(NH2 + H)/Si(100)-(2×1) with one pair on every dimer and all pairs oriented alike along the row, band of the Si-H stretch of SiH bonded to three Si (2 modes per cell) at the reacting site before the step N-H* + MoO2Cl2 → N-MoO2Cl* + HCl, 1.2 nm² surface cell
functional: r2SCAN+rVV10
remark: not checked against measurements; this method's intensities are noisy on Si and Ge, and weak ones by twofold or more
infrared intensity (per cell, field normal to the surface): 47 km/mol

(101) facet of SiO2 (α-cristobalite) terminated by NH2 at an areal density of 4.9 nm⁻², band of the wag of NH2 bonded to Si (mixed with the Si-N stretch of NH2 bonded to Si; 2 modes per cell) at the reacting site after the step N-H* + HfCl4 → N-HfCl3* + HCl, 1.6 nm² surface cell
functional: rev-vdW-DF2
remark: not checked against measurements; one of several forms of this termination; the product may have lower forms; less sure, as it couples to atoms that were held
infrared intensity (per cell, field normal to the surface): 11 km/mol